1. α-cristobalite SiO2(101) with 4.9 Q³ silanols/nm², C atom (in C16H41HfN4; bonded to 3 H and C; 2.5 Å above the adsorbate-free surface's top heavy atom) of reacted Hf(NEt2)4 (turned into C16H41HfN4 (with H from the slab, on O)), adsorbed at an areal density of 0.61/nm²: PBEsol ΔSCF on r2SCAN+rVV10 geometries (remark: its lab check passed, but had no case like this; other products may be lower) C 1s core-electron binding energy (CEBE) from the adsorbate-free substrate's vacuum level on a scale anchored to one measured line 290.55 eV